When orthorhombic Cd4Pt (Ccce) is calculated with SevenNet-l3i5 (machine-learned potential) (remark: doubtful), the mean atomic volume is 25.3 A^3/atom. We ran DFT-r2SCAN on orthorhombic Co6TaV (Pmm2) (remark: doubtful) and found that its longitudinal wave velocity of the polycrystalline aggregate is 5.463 km s⁻¹, its polycrystalline transverse sound velocity is 2.801 km s⁻¹ and its θD from elastic constants is 411.9 K.